We ran LDA on a (11-20)-oriented V3TiC2P2 surface (space group P3m1, trigonal) (film thickness 7.6 Å) and found that its DOS within ~0.2 eV of EF is 0.679 states/eV per atom.
When Mn substituting for Ti in Ti2Rh (space group I4/mmm) (1 in 18) is calculated with r²SCAN, the substitutional energy is 0.70 eV.
When a (100)-oriented surface of AgIn4 intermetallic (space group I4/m, tetragonal) (film thickness 10.3 Å) is calculated with HISS (remark: doubtful), the DOS within ~0.2 eV of EF is 0.279 states/eV per atom.
We ran GGA-PBEsol on a (101)-oriented surface of Mn2AgAl3 intermetallic (space group P4/mmm, tetragonal) (film thickness 10.7 Å) and found that its work function φ is 4.10 eV.
When a (010)-oriented surface of strontium tin sulfide SrSnS2 (space group P21/m, monoclinic) (film thickness 8.3 Å) is calculated with HSE12s, the calculated energy gap is 1.80 eV.
We ran GGA-PBEsol on Ca3Mg2In3 (space group Immm) and found that its DOS within ~0.2 eV of EF is 0.433 states/eV per atom.
When a (010)-oriented surface of yttrium gallium selenide Y3GaSe2 (space group Immm, orthorhombic) (film thickness 8.6 Å) is calculated with r²SCAN+rVV10, the work function φ is 3.37 eV.
When a neutral Se-on-Ag antisite in lithium silver gallium selenide LiAgGa2Se4 (space group I-4, tetragonal) (simulation box of 32 atoms) is calculated with r²SCAN+D3(BJ), the net spin magnetic moment per cell is 1 Bohr magnetons and the maximum local spin moment is 0.415 Bohr magnetons.
We ran WC on a (010)-oriented surface of V3Al intermetallic (space group Cmmm, orthorhombic) (film thickness 8.5 Å) (remark: doubtful: it includes the strain energy of another functional's geometry) and found that its surface energy γ is 2.08 J/m2.
We ran r²SCAN+D3(BJ)-ATM on the zirconium tin sulfide ZrSnS4 (space group P21, monoclinic) and found that its cell volume per atom is 21.7 Å^3/atom.
We ran HSE06 on RhSc2GeSi (space group C2/m, monoclinic) (remark: doubtful: it includes the strain energy of another functional's geometry) and found that its E_f is -1.15 eV per atom.
We ran rev-vdW-DF2 on a (010)-oriented surface of thallium mercury selenide Tl2HgSe2 (space group Pbam, orthorhombic) (film thickness 17.1 Å) and found that its calculated energy gap is 0.67 eV.
We ran r²SCAN on the magnesium cadmium telluride MgCdTe2 (space group Cm, monoclinic) and found that its bulk modulus B0 is 39 GPa.
We ran MS-B86bl on MnNa2TeO6 (space group R3, rhombohedral) and found that its maximum local spin moment is 2.751 Bohr magnetons.
When CaSr2BN3 (space group P4/mmm, tetragonal) is calculated with r²SCAN+SOC (remark: doubtful), the harmonic mean of the directional hole effective masses is 0.705 m_0.
We ran r²SCAN+SOC on Ta6WMo5 intermetallic (space group Immm, orthorhombic) (remark: doubtful: it includes the strain energy of another functional's geometry) and found that its E_f is -0.19 eV per atom.